Compound & Space group & System & Theory & Result \\
\hline
Pd$_{3}$Ni$_{2}$H & I4/mmm, No. 139 & - & r²SCAN & mean atomic volume 11.5 A^3/atom \\
AlNi$_{2}$Si & P6$_{3}$/mmc, No. 194 & - & a learned potential, on a structure that the potential relaxed and DFT didn't & MLIP-relaxed volume (no DFT relaxation) 12.06 A^3/atom; E$_{f}$ (MLIP energy and geometry, not DFT-relaxed) -0.573 eV per atom; machine-learned force field energy above the hull of competing phases (MLFF-optimised geometry, not optimised by DFT) 12 meV/atom \\
ScMgCu4 & F-43m & (100) surface & r²SCAN & E$_{surf}$ 1.62 J/m² \\
PtIrMn$_{2}$ & P4/mmm, No. 123 & - & r²SCAN & modulus of rigidity (G) 107 GPa; tensile modulus 271 GPa \\